{"compound": "(100)-oriented epsilon-Ti2N surface", "space_group": "No. 136", "system": "slab thickness = 9.9 Å", "method": "GGA-PBE", "γ_surf [J m-2]": 2.8}
{"compound": "Mg3Zn2HgO6", "space_group": "No. 5", "method": "PET-OMAD-S+D3(BJ) (machine-learned potential)", "volume [Å³/atom]": 12}
{"compound": "HfSiC2", "space_group": "No. 160", "system": "arsenic at the carbon position (next to 1 Hf and 3 Si), 1 out of 14", "method": "r2SCAN+rVV10", "largest single-site spin moment (m_max) [μB]": 0.072}
{"compound": "(001)-oriented FeTi2S4 surface", "space_group": "No. 12", "system": "slab thickness = 10.1 Å", "method": "GGA-PBE", "remark": "doubtful", "near-Fermi-level density of states (DOS, window half-width ≈ 0.2 eV) [states/eV per atom]": 0.507}
{"compound": "PdAg2ZnAl4", "space_group": "Amm2", "system": "(010) surface, 5.9 Å film", "method": "GGA-PBEsol", "work function Φ [eV]": 4.4}
{"compound": "ilmenite CdSnO3", "space_group": "R-3", "method": "LDA", "electron band mass [m0]": 0.18}
{"compound": "ordered InTe0.5Se0.5", "space_group": "No. 160", "method": "LDA", "remark": "without LO-TO splitting", "highest optical phonon frequency at Γ [cm-1]": 215}
{"compound": "TaNb7C2N2", "space_group": "No. 6", "method": "r²SCAN", "volume [Å³/atom]": 14}